Simulation summary

r2SCAN+rVV10 with HSE06 band edges gives the zirconium(10-10)/Ag2BaSnSe4(010) interface (remark: this method failed a lab check: a barrier's change between two metals on one substrate) an electron barrier of 0.29 eV and a hole barrier of 0.58 eV.

r2SCAN with HSE06 band edges gives an Y3Si5/silicon(001) Schottky contact (remark: this method failed its lab check) an electron barrier of 0.29 eV and a hole barrier of 0.83 eV.